| formula | symmetry | case | functional | result |
|---|---|---|---|---|
| Al2TaNbO8 | Cm | Zn substituting for Al (site 1 of 2), 1 in 8 | DFT (r2SCAN) | net spin moment of the cell 1 μB; largest spin moment on one atom 0.319 μB |
| orthorhombic Cs-Cd-Pb compound Cs₂CdPb | Cmcm | - | hybrid DFT (HSE06) | volume 49 Å³ per atom |